First-principles data

At the DFT (r2SCAN) level, Rb2HgS2 (Pbcm) shows a band edge's slope at 300 K (conduction edge at a fixed lattice) of -0.62 meV/K, a band edge's zero point shift (conduction edge at a fixed lattice) of -98 meV and a band edge's shift at 300 K (conduction edge at a fixed lattice) of -240 meV.
According to DFT (r2SCAN), K2PdBr4 (P4/mmm) has a band edge's slope at 300 K (valence edge at a fixed lattice) of 0.70 meV/K, a band edge's zero point shift (valence edge at a fixed lattice) of 113 meV and a band edge's shift at 300 K (valence edge at a fixed lattice) of 275 meV.
According to DFT (r2SCAN), orthorhombic Y₂HfS₅ (Pnma, no. 62) has a band edge's slope at 300 K (conduction edge at a fixed lattice) of -0.14 meV/K, a band edge's zero point shift (conduction edge at a fixed lattice) of -46 meV and a band edge's shift at 300 K (conduction edge at a fixed lattice) of -71 meV.
At the DFT (r2SCAN) level, In7AlSb8 (F-43m) shows a band edge's slope at 300 K (conduction edge at a fixed lattice) of -0.04 meV/K, a band edge's zero point shift (conduction edge at a fixed lattice) of -5 meV and a band edge's shift at 300 K (conduction edge at a fixed lattice) of -15 meV.
At the DFT (r2SCAN) level, orthorhombic Mg₃WN₄ (Pmn2₁, no. 31) shows a band edge's slope at 300 K (conduction edge at a fixed lattice) of -0.31 meV/K, a band edge's zero point shift (conduction edge at a fixed lattice) of -251 meV and a band edge's shift at 300 K (conduction edge at a fixed lattice) of -305 meV.
According to DFT (r2SCAN), wurtzite BP (P63mc) has a band edge's slope at 300 K (conduction edge at a fixed lattice) of -0.07 meV/K, a band edge's zero point shift (conduction edge at a fixed lattice) of -58 meV and a band edge's shift at 300 K (conduction edge at a fixed lattice) of -66 meV.
At the DFT (r2SCAN) level, orthorhombic TiSn₃O₈ (Immm, no. 71) shows a band edge's slope at 300 K (valence edge at a fixed lattice) of 0.23 meV/K, a band edge's zero point shift (valence edge at a fixed lattice) of 220 meV and a band edge's shift at 300 K (valence edge at a fixed lattice) of 253 meV.
At the DFT (r2SCAN) level, monoclinic Cu₃GaAl₂Se₆ (C2, no. 5) shows a band edge's slope at 300 K (conduction edge at a fixed lattice) of -0.16 meV/K, a band edge's zero point shift (conduction edge at a fixed lattice) of -26 meV and a band edge's shift at 300 K (conduction edge at a fixed lattice) of -62 meV.
At the DFT (r2SCAN) level, beta-Si₃N₄ (P6₃/m, no. 176) shows a band edge's slope at 300 K (valence edge at a fixed lattice) of 0.13 meV/K, a band edge's zero point shift (valence edge at a fixed lattice) of 200 meV and a band edge's shift at 300 K (valence edge at a fixed lattice) of 217 meV.
According to DFT (r2SCAN), luzonite Ga₀.₇₅Al₀.₂₅As (P4̄3m, no. 215) has a band edge's slope at 300 K (conduction edge at a fixed lattice) of -0.14 meV/K, a band edge's zero point shift (conduction edge at a fixed lattice) of -18 meV and a band edge's shift at 300 K (conduction edge at a fixed lattice) of -49 meV.
At the DFT (r2SCAN) level, orthorhombic SrHfO₃ (Pnma, no. 62) shows a band edge's slope at 300 K (conduction edge at a fixed lattice) of -0.07 meV/K, a band edge's zero point shift (conduction edge at a fixed lattice) of -164 meV and a band edge's shift at 300 K (conduction edge at a fixed lattice) of -170 meV.
According to DFT (r2SCAN), sphalerite ZnTe has a band edge's slope at 300 K (conduction edge at a fixed lattice) of -0.18 meV/K, a band edge's zero point shift (conduction edge at a fixed lattice) of -16 meV and a band edge's shift at 300 K (conduction edge at a fixed lattice) of -62 meV.
At the DFT (r2SCAN) level, B3 AlSb shows a band edge's slope at 300 K (conduction edge at a fixed lattice) of -0.17 meV/K, a band edge's zero point shift (conduction edge at a fixed lattice) of -27 meV and a band edge's shift at 300 K (conduction edge at a fixed lattice) of -64 meV.
At the DFT (r2SCAN) level, orthorhombic ordered Sn₀.₂₅Ge₀.₇₅O₂ (Immm, no. 71) shows a band edge's slope at 300 K (conduction edge at a fixed lattice) of -0.13 meV/K, a band edge's zero point shift (conduction edge at a fixed lattice) of -130 meV and a band edge's shift at 300 K (conduction edge at a fixed lattice) of -146 meV.
At the DFT (r2SCAN) level, cubic ordered ZnSe₀.₇₅S₀.₂₅ (P4̄3m, no. 215) shows a band edge's slope at 300 K (valence edge at a fixed lattice) of 0.16 meV/K, a band edge's zero point shift (valence edge at a fixed lattice) of 39 meV and a band edge's shift at 300 K (valence edge at a fixed lattice) of 71 meV.
According to DFT (r2SCAN), CdGeN2 (Pna21) has a band edge's slope at 300 K (valence edge at a fixed lattice) of 0.28 meV/K, a band edge's zero point shift (valence edge at a fixed lattice) of 128 meV and a band edge's shift at 300 K (valence edge at a fixed lattice) of 179 meV.
According to DFT (r2SCAN), MgAl2O4 spinel (Fd-3m) has a band edge's slope at 300 K (valence edge at a fixed lattice) of 0.31 meV/K, a band edge's zero point shift (valence edge at a fixed lattice) of 461 meV and a band edge's shift at 300 K (valence edge at a fixed lattice) of 501 meV.
At the DFT (r2SCAN) level, tetragonal ordered PtSe₀.₂₅S₀.₇₅ (P4̄m2, no. 115) shows a band edge's slope at 300 K (conduction edge at a fixed lattice) of -0.15 meV/K, a band edge's zero point shift (conduction edge at a fixed lattice) of -18 meV and a band edge's shift at 300 K (conduction edge at a fixed lattice) of -51 meV.
At the DFT (r2SCAN) level, trigonal BaZnO₂ (P3₁21, no. 152) shows a band edge's slope at 300 K (valence edge at a fixed lattice) of 0.46 meV/K, a band edge's zero point shift (valence edge at a fixed lattice) of 239 meV and a band edge's shift at 300 K (valence edge at a fixed lattice) of 321 meV.
According to DFT (r2SCAN), cubic Cu₃TaTe₄ (P4̄3m, no. 215) has a band edge's slope at 300 K (conduction edge at a fixed lattice) of -0.16 meV/K, a band edge's zero point shift (conduction edge at a fixed lattice) of -13 meV and a band edge's shift at 300 K (conduction edge at a fixed lattice) of -52 meV.
At the DFT (r2SCAN) level, monoclinic ordered CuGaTe₁.₅Se₀.₅ (C2, no. 5) shows a band edge's slope at 300 K (conduction edge at a fixed lattice) of -0.16 meV/K, a band edge's zero point shift (conduction edge at a fixed lattice) of -14 meV and a band edge's shift at 300 K (conduction edge at a fixed lattice) of -52 meV.
According to DFT (r2SCAN), chalcopyrite In₀.₅Al₀.₅As has a band edge's slope at 300 K (conduction edge at a fixed lattice) of -0.15 meV/K, a band edge's zero point shift (conduction edge at a fixed lattice) of -19 meV and a band edge's shift at 300 K (conduction edge at a fixed lattice) of -54 meV.
According to DFT (r2SCAN), orthorhombic InVO₄ (Cmcm, no. 63) has a band edge's slope at 300 K (conduction edge at a fixed lattice) of -0.32 meV/K, a band edge's zero point shift (conduction edge at a fixed lattice) of -251 meV and a band edge's shift at 300 K (conduction edge at a fixed lattice) of -307 meV.
According to DFT (r2SCAN), cubic Zn₃BeSe₄ (P4̄3m, no. 215) has a band edge's slope at 300 K (valence edge at a fixed lattice) of 0.17 meV/K, a band edge's zero point shift (valence edge at a fixed lattice) of 44 meV and a band edge's shift at 300 K (valence edge at a fixed lattice) of 78 meV.
According to DFT (r2SCAN), rhombohedral BiInSe₃ (R3m, no. 160) has a band edge's slope at 300 K (conduction edge at a fixed lattice) of -0.22 meV/K, a band edge's zero point shift (conduction edge at a fixed lattice) of -26 meV and a band edge's shift at 300 K (conduction edge at a fixed lattice) of -80 meV.
According to DFT (r2SCAN), Sn2OF5 (C2/m) has a band edge's slope at 300 K (valence edge at a fixed lattice) of 1.25 meV/K, a band edge's zero point shift (valence edge at a fixed lattice) of 451 meV and a band edge's shift at 300 K (valence edge at a fixed lattice) of 699 meV.
At the DFT (r2SCAN) level, monoclinic Cu2GeS3 (Cc) shows a band edge's slope at 300 K (conduction edge at a fixed lattice) of -0.18 meV/K, a band edge's zero point shift (conduction edge at a fixed lattice) of -38 meV and a band edge's shift at 300 K (conduction edge at a fixed lattice) of -72 meV.
At the DFT (r2SCAN) level, MgB7 (Imma) shows a band edge's slope at 300 K (conduction edge at a fixed lattice) of -0.14 meV/K, a band edge's zero point shift (conduction edge at a fixed lattice) of -104 meV and a band edge's shift at 300 K (conduction edge at a fixed lattice) of -129 meV.
According to DFT (r2SCAN), orthorhombic Sc₂Se₃ (Fddd, no. 70) has a band edge's slope at 300 K (valence edge at a fixed lattice) of 0.06 meV/K, a band edge's zero point shift (valence edge at a fixed lattice) of 34 meV and a band edge's shift at 300 K (valence edge at a fixed lattice) of 44 meV.
At the DFT (r2SCAN) level, MgO (Fm-3m) shows a band edge's slope at 300 K (conduction edge at a fixed lattice) of -0.25 meV/K, a band edge's zero point shift (conduction edge at a fixed lattice) of -231 meV and a band edge's shift at 300 K (conduction edge at a fixed lattice) of -263 meV.
At the DFT (r2SCAN) level, B1 YN shows a band edge's slope at 300 K (valence edge at a fixed lattice) of -0.05 meV/K, a band edge's zero point shift (valence edge at a fixed lattice) of 52 meV and a band edge's shift at 300 K (valence edge at a fixed lattice) of 36 meV.
According to DFT (r2SCAN), InNbO4 (P2/c) has a band edge's slope at 300 K (valence edge at a fixed lattice) of 0.42 meV/K, a band edge's zero point shift (valence edge at a fixed lattice) of 266 meV and a band edge's shift at 300 K (valence edge at a fixed lattice) of 334 meV.